First-principles data

MACE-MPA-0 (machine-learned potential) predicts that Nb3Co4Ge2Si2 in Immm has an average volume per atom of 14 Å³ per atom.

DFT-PBEsol gives K2NiF4-type Sr2MoO4 (under uniaxial strain of +2% in the [001] direction) an average volume per atom of 14 Å³ per atom.

N12 gives Ti3Co3Al2 in R32 an average volume per atom of 13 Å³ per atom.

DFT-PBEsol gives TaMnPd2 in I4/mmm (remark: not the ground state) an average volume per atom of 14 Å³ per atom.